Calculated properties

crystal, case, theory, remark, result
oxygen interstitial (O_i) in a-In-Ga-Zn-O with In:Ga:Zn = 1:2:1, "at a site where it rests at charge 0 as a peroxide ion, with O bonded to Zn at 2.08 Å, Ga at 2.17 Å, In at 2.22 Å, and O bonded to Ga at 2.12 Å, In at 2.18 Å", HSE06 (relaxed in HSE06), "a learned potential made the glass; not checked against measurements, and a related check on crystals missed; one site in one model; a lower form of another sort isn't counted", effective correlation energy U -1.16 eV
C at an interstitial site near the interface between (11-20)-oriented 4H-SiC and its SiO2 overlayer, "2.2 Å from interface 1 in the amorphous SiO2 layer, with 1 O and 1 Si nearest neighbors at charge +2 versus 1 O and 2 Si at charge -2", HSE, one site in one model; includes a wider rearrangement of the stack; the defect moves or rebonds away from this site; this method missed its lab check, effective correlation energy U (charge +1) 0.58 eV
self-trapped-hole peroxide state (q = +2) in amorphous Ga2O3, "localized within a few Å of an O site at the valence band maximum, originally coordinated by three Ga at 1.87, 1.98 and 2.07 Å", DD-PBE0, "a learned potential made the glass; not checked against measurements, and a related check on crystals missed; a single hole may be bound too weakly; one site in one model", effective correlation energy U -0.40 eV
V_O near the a-Al2O3/a-InGa3Zn2O8 interface, "mixed Ga/In/Zn coordination (1/2/1), 6.5 Å inside a-InGa3Zn2O8 from interface 2", HISS, one site in one model; a nearby site is lower; a lower state of another sort isn't counted; not converged with the cell's size; a lower structure may be missing; the same calculation in HSE06 missed its lab check, effective correlation energy U (charge +1) -1.60 eV
N on O's site in amorphous In-Ga-Zn oxide (In:Ga:Zn = 4:2:3), "at an O site originally bonded to In at 2.05 Å, In at 2.10 Å, In at 2.11 Å", HSE, "a learned potential made the glass; not checked against measurements, and a related check on crystals missed; a single hole may be bound too weakly; one site in one model", effective correlation energy U 0.97 eV
N on O's site in amorphous Ga-Zn oxide (Ga:Zn = 5:1), "at an O site originally bonded to Ga at 1.82 Å, Ga at 1.84 Å, Ga at 1.95 Å", r²SCAN, "a learned potential made the glass; not checked against measurements, and a related check on crystals missed; a single hole may be bound too weakly; one site in one model; may include the glass's own relaxation; includes a lasting rearrangement of the glass", effective correlation energy U -0.61 eV
an O vacancy near the interface of monoclinic ZrO2(001) on amorphous SiO2, "0.6 Å into the amorphous SiO2 from interface 1, at a site bonded to 1 Si + 1 Zr", TASK, one site in one model; the same calculation in HSE06 missed its lab check, effective correlation energy U (charge +1) -0.90 eV; effective correlation energy U (charge 0) 1.46 eV; effective correlation energy U (charge -1) 0.64 eV
O interstitial near the amorphous SiO2/amorphous InGaZnO4 interface, "defect 6.2 Å deep in amorphous InGaZnO4 from interface 2, attached to 1 In, 1 O and 1 Zn when its charge is +2, to 2 Ga, 1 In and 1 Zn when it is -2", HSE, one site in one model; includes a wider rearrangement of the stack; the defect moves or rebonds away from this site; not converged with the cell's size; its depth differs with its charge; this method missed its lab check, effective correlation energy U (charge -1) -0.99 eV
"O at an interstitial site in low-density amorphous InGaZnO4, ρ = 5.53 g cm⁻³", "peroxide site, bond lengths at q = 0: O(1)–Ga 1.91 Å, O(1)–Zn 2.02 Å, O(2)–Zn 1.90 Å, O(2)–In 2.20 Å", HSE06 (relaxed in HSE06), "a learned potential made the glass; not checked against measurements, and a related check on crystals missed; one site in one model; includes a lasting rearrangement of the glass; a lower form of another sort isn't counted", effective correlation energy U -0.80 eV
interstitial O in amorphous In-Ga oxide (In:Ga = 3:1), "at a site where it rests at charge 0 as a peroxide ion, with O bonded to Ga at 1.96 Å, In at 2.20 Å, and O bonded to Ga at 1.88 Å, In at 2.56 Å", DD-PBE0, "a learned potential made the glass; not checked against measurements, and a related check on crystals missed; a single hole may be bound too weakly; one site in one model", effective correlation energy U -0.80 eV
interstitial O2 in an amorphous In–Ga–Zn oxide with atomic ratio In:Ga:Zn = 2:3:1, "void-adjacent site where it sits as triplet O2 in charge state 0, neither O bonded to a metal", HSE06 (relaxed in HSE06), "a learned potential made the glass; not checked against measurements, and a related check on crystals missed; one site in one model", effective correlation energy U -0.07 eV
near-interface H interstitial in Si4O5N2/Si(001), "within amorphous Si4O5N2, 4.3 Å off interface 1, attached to 1 N in charge state q = +1, to 1 Si in charge state q = -1", r²SCAN, one site in one model; the same calculation in HSE06 missed its lab check, effective correlation energy U (charge 0) -1.95 eV